First-principles data

With r2SCAN+rVV10, we obtain for Sc₂AcTl₃Se₆ in No. 12 a calculated minimum vertical gap between the valence and conduction bands of 1.51 eV and a calculated Eg^SOC of 1.11 eV.
With hybrid DFT (HSE06), we obtain for PbBiO₅N in No. 8 a calculated minimum vertical gap between the valence and conduction bands of 3.23 eV, a calculated Eg^SOC of 3.13 eV and a calculated direct band gap with SOC of 3.13 eV.
Calculations on CrTe₃ (chromium tritelluride) in No. 2 with hybrid DFT (HSE06) yield a calculated minimum vertical gap between the valence and conduction bands of 0.25 eV. As measured, CrTe3 (P21/c) has a band gap of 0.9 eV (monolayer, film, approximate, MBE-grown).
With hybrid DFT (HSE06), we obtain for H₆O₂LiTiF₆ in No. 12 a calculated minimum vertical gap between the valence and conduction bands of 3.55 eV.
With hybrid DFT (HSE06), we obtain for Cs2Mo3O10 in C2/c a calculated minimum vertical gap between the valence and conduction bands of 5.01 eV and a calculated Eg^SOC of 4.93 eV.
With DFT (r2SCAN), we obtain for Cm(OH)2F in P21/m a calculated minimum vertical gap between the valence and conduction bands of 4.08 eV.
With hybrid DFT (HSE06), we obtain for C24H18N10O10 in P-1 a calculated minimum vertical gap between the valence and conduction bands of 3.20 eV and a calculated Eg^SOC of 3.18 eV.
With hybrid DFT (HSE06), we obtain for GaS₂H in No. 33 a calculated minimum vertical gap between the valence and conduction bands of 3.79 eV and a calculated Eg^SOC of 3.79 eV.